Computed values

When monoclinic Sr8MgGa2 [C2/m] is calculated with r²SCAN, the ΔEf is -0.1 eV per atom.